* trigonal TiMoS4 [P-3m1], +3% biaxial strain in the (0001) plane: PBE+D3(BJ) volume 18.6 Å³ per atom
* InAlAsSb [R3m]: PBE formation energy -0.23 eV per atom
* trigonal Al2ScIn3N6 [P31m], -0.8% uniaxial strain along [11-20]: AM05 calculated smallest direct gap 1.230 eV
* tetragonal LuLi2Cl5 [I4/m], -0.75% uniaxial strain along [110]: WC energy relative to the unstrained cell 0.098 meV/atom, uniaxial stress, positive in tension -0.190 GPa